Computed values

crystal; space group; system; method; remark; result
La₂AlAs₃; #187; -; PBE+SOC; -; density of states within about 0.2 eV of the Fermi level 0.492 states/eV per atom
Mo₅Ge₃; #140; -; DFT (PBE); -; volume 15.2 Å³/atom
YNaOS; #156; using the YAgOS cell parameters; DFT (PBEsol); doubtful; mean distance to the nearest neighbour 2.265 Å
PbTiSb₂; #160; -; vdW-DF-cx; doubtful; "elastic constant C11 42.81 GPa; elastic constant C12 40.84 GPa; elastic constant C13 35.16 GPa; elastic constant C33 39.30 GPa; elastic constant C44 -7.11 GPa"
CaAgPO₄; #63; -; MACE-MPA-0+D3(BJ) (machine-learned potential); -; bulk modulus 97 GPa
ZnBi2O6; Pmn21; -; MACE-MPA-0 (machine-learned potential); -; volume 14.1 Å³/atom
LiCd; #227; using the LiAl cell parameters; DFT (PBEsol); -; "mean distance to the nearest neighbour 2.737 Å; mean distance from the Cd site to its 8 nearest neighbours 2.737 Å"
ordered Si₀.₅Sn₀.₅; #187; -; PET-OMAD-S (machine-learned potential); -; "elastic constant C44 26.14 GPa; Poisson's ratio (Hill average) 0.279; Vickers hardness (empirical estimate) 4.478 GPa; longitudinal speed of sound in a polycrystal 4.612 km/s; transverse speed of sound in a polycrystal 2.555 km/s; elastic Debye temperature 283.1 K"
ordered YCo₄Ga₀.₅Al₀.₅; #65; -; DFT (r2SCAN); doubtful: it includes the strain energy of another functional's geometry; formation energy -0.22 eV/atom
CoPt₂Ni; #65; -; PET-OMat-S (machine-learned potential); without LO-TO splitting; highest zone-center phonon frequency 244 cm-1
Ca₂BiNbO₆; #38; -; DFT (PBE); -; mean electron effective mass 0.94 m_e
Li₄AgF₅; #12; (001) plane strained biaxially by -0.75%; DFT (PBEsol); doubtful; hole mass (harmonic mean over directions) 2.748 m_e